* ZrTiHfN3 (Imm2, orthorhombic): MACE-MPA-0 (machine-learned potential) enthalpy of formation -1.75 eV atom⁻¹
* ScAlTa2O8 (Cmmm): PBEsol enthalpy of formation -3.08 eV atom⁻¹
* Cs2HgSe (Fm-3m, cubic): r²SCAN enthalpy of formation -0.94 eV atom⁻¹
* AlGa3Sb3As (Pm, monoclinic): SevenNet-l3i5 (machine-learned potential) enthalpy of formation -0.18 eV atom⁻¹
* RuIr3 (Pm-3m, cubic): r²SCAN enthalpy of formation -0.03 eV atom⁻¹
* TiSe2Br2 (C2/m): vdW-DF-C09 enthalpy of formation -1.25 eV atom⁻¹
* BiSbSe3 (P2/m, monoclinic): r2SCAN+D3(BJ) enthalpy of formation -0.35 eV atom⁻¹
* In3Ga2As5 (R3m, rhombohedral): SG4 (remark: doubtful: it includes the strain energy of another functional's geometry) enthalpy of formation -0.17 eV atom⁻¹
* Mg2HgZnTe2S2 (Fmm2): r2SCAN+rVV10 (remark: doubtful: it includes the strain energy of another functional's geometry) enthalpy of formation -0.87 eV atom⁻¹
* Mn2InGa2 (Cmmm, orthorhombic): BEEF-vdW (remark: not the ground state) enthalpy of formation 0.09 eV atom⁻¹
* Au2TeS (Cmc2_1, orthorhombic): HSE06 (remark: doubtful: it relaxed to a cell whose proportions differ from the given one's by over 8%) enthalpy of formation 0.09 eV atom⁻¹
* LaPd2Au (R-3m, rhombohedral): PET-OMAD-S (machine-learned potential) enthalpy of formation -0.60 eV atom⁻¹
* Cu3GeN (Pm-3m): TM enthalpy of formation 0.39 eV atom⁻¹
* Sc2RuP (Amm2): HSE06 enthalpy of formation -1.07 eV atom⁻¹
* CaMn2P2 (P2_1/m, monoclinic): PET-OMat-S (machine-learned potential) enthalpy of formation -0.70 eV atom⁻¹
* CaIrSn (P4/nmm, tetragonal): PBEsol enthalpy of formation -0.55 eV atom⁻¹
* Co2AlGa2 (P-3m1, trigonal): PBEsol enthalpy of formation -0.35 eV atom⁻¹
* LaTiAs (P4/nmm, tetragonal): PET-MAD-S 1.6 (machine-learned potential) enthalpy of formation -1.09 eV atom⁻¹
* RbNaAl2Si2 (P4mm): HSE06 (remark: doubtful: it includes the strain energy of another functional's geometry) enthalpy of formation -0.08 eV atom⁻¹
* Ti2SnS2Se4 (P3m1): rev-vdW-DF2 enthalpy of formation -0.94 eV atom⁻¹
* Ta3RuVN5 (P3m1, trigonal): r2SCAN+SOC enthalpy of formation -0.82 eV atom⁻¹
* ScAu3Al2 (P4/mmm, tetragonal): OFR2 enthalpy of formation -0.51 eV atom⁻¹
* YScIn2N4 (P4mm): LDA (remark: doubtful: it includes the strain energy of another functional's geometry) enthalpy of formation -1.05 eV atom⁻¹
* ScRh2PtB (P4/mmm, tetragonal): PBEsol enthalpy of formation -0.81 eV atom⁻¹
* Sr2CaO3 (P-3m1, trigonal): LDA enthalpy of formation -3.13 eV atom⁻¹
* Mg2AlSn (I4/mmm, tetragonal): PET-MAD-S 1.6 (machine-learned potential) enthalpy of formation -0.05 eV atom⁻¹
* ThOHBr (R-3m, rhombohedral): rVV10 enthalpy of formation -2.43 eV atom⁻¹
* WNi3Mg2 (P4/mmm): LDA enthalpy of formation -0.09 eV atom⁻¹
* MgHgS2 (Cm, monoclinic): PBEsol enthalpy of formation -0.77 eV atom⁻¹
* SrRuZnH6 (R3m, rhombohedral): RPA@r2SCAN enthalpy of formation -0.26 eV atom⁻¹
* TiPtGe (P-62m, hexagonal): r2SCAN-L enthalpy of formation -0.70 eV atom⁻¹
* AgAlSiS4 (I-4, tetragonal): TPSS (remark: doubtful: it includes the strain energy of another functional's geometry) enthalpy of formation -0.71 eV atom⁻¹